We ran rev-vdW-DF2 on an ordered monolayer of the thiol C11H24S (R-SH → RS* + ½ H2, R = undecyl) on clean silver (111) surface (3.97 molecules/nm², 2 per cell) (remark: without the metal adatoms that real thiolates bind) and found that its number of gauche torsions along the tails, Ng is 0 per cell, its average number of bonds formed with the substrate is 2.5 per molecule and its mean bond length between adsorbate S and surface Ag is 2.58 angstrom. When an ordered monolayer of the phosphonic acid C11H25O3P (R-PO(OH)2 → RPO3H* + ½ H2, R = undecyl) on clean molybdenum (110) surface (4.77 molecules/nm², 1 per cell) is calculated with rev-vdW-DF2, the number of gauche torsions along the tails, Ng is 0 per cell, the average number of bonds formed with the substrate is 3 per molecule and the mean bond length between adsorbate O and surface Mo is 2.26 angstrom. When an ordered monolayer of the phosphonic acid C12H27O3P (R-PO(OH)2 → RPO3* + H2, R = dodecyl) on clean tungsten (110) surface (4.04 molecules/nm², 2 per cell) is calculated with rev-vdW-DF2, the number of gauche torsions along the tails, Ng is 0 per cell, the average number of bonds formed with the substrate is 3 per molecule and the mean bond length between adsorbate O and surface W is 2.06 angstrom. When an ordered monolayer of the sulfonic acid C8H18O3S (R-SO3H → RSO3* + H*, R = octyl, H* on a surface anion) on pristine m-HfO₂(001) (3.79 molecules/nm², 1 per cell) is calculated with rev-vdW-DF2, the number of gauche torsions along the tails, Ng is 0 per cell, the average number of bonds formed with the substrate is 3 per molecule and the mean bond length between adsorbate O and surface Hf is 2.36 angstrom. We ran rev-vdW-DF2 on an ordered monolayer of the thiol C4H10S (R-SH → RS* + H*, R = butyl, H* on a surface anion) on bare rutile TiO2(110) (5.23 molecules/nm², 2 per cell) (remark: sensitive to the slab's thickness; not every molecule is bonded to the surface; protons moved, so the layer isn't quite the equation's product) and found that its number of gauche torsions along the tails, Ng is 0 per cell, its average number of bonds formed with the substrate is 0.5 per molecule and its length of the bond between the molecule's sulfur atom and the surface titanium atom is 2.39 angstrom. We ran rev-vdW-DF2 on an ordered monolayer of the thiol C12H23F3S (R-SH → RS* + H*, R = 12,12,12-trifluorododecyl, H* on a surface anion) on bare (0001)-oriented α-Al₂O₃ substrate (2.56 molecules/nm², 1 per cell) and found that its number of gauche torsions along the tails, Ng is 0 per cell, its average number of bonds formed with the substrate is 1 per molecule and its length of the bond between the molecule's sulfur atom and the surface aluminum atom is 2.22 angstrom. When an ordered monolayer of the carboxylic acid C11H5F17O2 (R-COOH → RCOO* + ½ H2, R = 1H,1H,2H,2H-perfluorodecyl) on clean copper (111) surface (3.64 molecules/nm², 2 per cell) is calculated with rev-vdW-DF2, the number of gauche torsions along the tails, Ng is 0 per cell, the average number of bonds formed with the substrate is 2 per molecule and the mean bond length between adsorbate O and surface Cu is 2.00 angstrom. We ran rev-vdW-DF2 on an ordered monolayer of the carboxylic acid C11H5F17O2 (R-COOH → RCOO* + ½ H2, R = 1H,1H,2H,2H-perfluorodecyl) on bare Ru(0001) (2.27 molecules per nm², 1 per cell) and found that its number of gauche torsions along the tails, Ng is 0 per cell, its average number of bonds formed with the substrate is 2 per molecule and its mean bond length between adsorbate O and surface Ru is 2.09 angstrom. When an ordered monolayer of the alkyne C6H10 (R-C≡CH → RCC* + ½ H2, R = butyl) on clean TiN(100) surface (3.2 molecules/nm², 2 per cell) is calculated with rev-vdW-DF2, the number of gauche torsions along the tails, Ng is 0 per cell, the average number of bonds formed with the substrate is 1 per molecule and the mean bond length between adsorbate C and surface Ti is 2.09 angstrom. When an ordered monolayer of the sulfonic acid C12H26O3S (R-SO3H → RSO3* + ½ H2, R = dodecyl) on bare Co(0001) (4.76 molecules per nm², 1 per cell) is calculated with rev-vdW-DF2, the number of gauche torsions along the tails, Ng is 0 per cell, the average number of bonds formed with the substrate is 2 per molecule and the mean bond length between adsorbate O and surface Co is 1.99 angstrom. When an ordered monolayer of the alcohol C18H38O (R-OH → RO* + H*, R = octadecyl, H* on a surface anion) on pristine m-WO₃(001) (3.69 molecules/nm², 2 per cell) is calculated with rev-vdW-DF2 (remark: protons moved, so the layer isn't quite the equation's product), the number of gauche torsions along the tails, Ng is 0 per cell, the average number of bonds formed with the substrate is 1 per molecule and the mean bond length between adsorbate O and surface W is 2.28 angstrom. We ran rev-vdW-DF2 on an ordered monolayer of the silanetriol C10H7F17O3Si (O-H* + R-Si(OH)3 → O-Si(OH)2R* + H2O, R = 1H,1H,2H,2H-perfluorodecyl) on α-quartz SiO2(0001) with 9.7 geminal silanols per nm² (3.25 molecules per nm², 2 per cell) (remark: the silanes aren't cross-linked) and found that its number of gauche torsions along the tails, Ng is 1 per cell, its average number of bonds formed with the substrate is 1 per molecule and its mean bond length between adsorbate Si and surface O is 1.71 angstrom. We ran rev-vdW-DF2 on an ordered monolayer of the carboxylic acid C5H10O2 (R-COOH → RCOO* + H*, R = butyl, H* on a surface anion) on pristine m-ZrO₂(1̄11) (4.51 molecules/nm², 2 per cell) and found that its number of gauche torsions along the tails, Ng is 0 per cell, its average number of bonds formed with the substrate is 1.5 per molecule and its mean bond length between adsorbate O and surface Zr is 2.20 angstrom. When an ordered monolayer of the phosphonic acid C10H6F17O3P (R-PO(OH)2 → RPO3H* + ½ H2, R = 1H,1H,2H,2H-perfluorodecyl) on clean gold (111) surface (3.43 molecules/nm², 1 per cell) is calculated with rev-vdW-DF2 (remark: without the herringbone reconstruction), the number of gauche torsions along the tails, Ng is 0 per cell, the average number of bonds formed with the substrate is 2 per molecule and the mean bond length between adsorbate O and surface Au is 2.31 angstrom. When an ordered monolayer of the carboxylic acid C7H5F9O2 (R-COOH → RCOO* + H*, R = 1H,1H,2H,2H-perfluorohexyl, H* on a surface anion) on clean Cu₂O(111) surface (1.61 molecules/nm², 1 per cell) is calculated with rev-vdW-DF2 (remark: a non-stoichiometric surface may be more stable; includes a rearrangement of the surface), the number of gauche torsions along the tails, Ng is 0 per cell, the average number of bonds formed with the substrate is 1 per molecule and the length of the bond between the molecule's oxygen atom and the surface copper atom is 1.85 angstrom. When an ordered monolayer of the alkene C6H12 (Si-H* + R-CH=CH2 → Si-CH2CH2R*, R = butyl) on Si(111) surface whose outermost atoms are each bonded to one terminal H (5.21 molecules/nm², 2 per cell) is calculated with rev-vdW-DF2, the number of gauche torsions along the tails, Ng is 0 per cell, the average number of bonds formed with the substrate is 1 per molecule and the mean bond length between adsorbate C and surface Si is 1.92 angstrom.